First-principles data

Q: What does r2SCAN give for monoclinic Eu2Os2Si2B in C2/m?
A: The worst-axis ρ0λ is 39.9 ×10⁻¹⁶ Ω m².

Q: What does r2SCAN give for monoclinic Ti2VZn2 in C2/m?
A: The worst-axis ρ0λ is 28.9 ×10⁻¹⁶ Ω m².

Task: estimate the r2SCAN result for PuPdGa in P63/mmc.
Answer: worst-axis ρ0λ 39.8 ×10⁻¹⁶ Ω m²

Task: estimate the r2SCAN result for orthorhombic Ba2ZnGa2 in Immm.
Answer: worst-axis ρ0λ 181 ×10⁻¹⁶ Ω m² and spin polarization of the current 15 %

Task: estimate the r2SCAN result for monoclinic V16SiC4 in C2/m.
Answer: worst-axis ρ0λ 25.5 ×10⁻¹⁶ Ω m²

Q: What does r2SCAN give for monoclinic Ni3PdPt in C2/m?
A: The worst-axis ρ0λ is 13.3 ×10⁻¹⁶ Ω m² and the spin polarization of the current is 49 %.

Task: estimate the r2SCAN result for trigonal Au2ZnGa2 in P-3m1.
Answer: worst-axis ρ0λ 14.4 ×10⁻¹⁶ Ω m²

Q: What does r2SCAN give for In7Sn3Bi2 in P2/m?
A: The worst-axis ρ0λ is 12.5 ×10⁻¹⁶ Ω m².

Task: estimate the r2SCAN result for La5Zn3 in I4/mcm.
Answer: worst-axis ρ0λ 31.0 ×10⁻¹⁶ Ω m² and spin polarization of the current 12 %

Task: estimate the r2SCAN result for RhIn4 in P4/mmm.
Answer: worst-axis ρ0λ 11.7 ×10⁻¹⁶ Ω m²

Task: estimate the r2SCAN result for tetragonal MgIn5Ga in P4/mmm.
Answer: worst-axis ρ0λ 10.2 ×10⁻¹⁶ Ω m²

Q: What does r2SCAN give for tetragonal NiIr2 in I4/mmm?
A: The worst-axis ρ0λ is 5.49 ×10⁻¹⁶ Ω m².

Task: estimate the r2SCAN result for orthorhombic CaAuZn2Al in Imm2.
Answer: worst-axis ρ0λ 13.0 ×10⁻¹⁶ Ω m²

Q: What does r2SCAN give for rhombohedral Ni2AuGe4 in R-3m?
A: The worst-axis ρ0λ is 22.1 ×10⁻¹⁶ Ω m².

Task: estimate the r2SCAN result for Ti4FeCo5 in P4/mmm.
Answer: worst-axis ρ0λ 14.9 ×10⁻¹⁶ Ω m² and spin polarization of the current 46 %

Task: estimate the r2SCAN result for Y2GeP in Cmcm.
Answer: worst-axis ρ0λ 50.9 ×10⁻¹⁶ Ω m²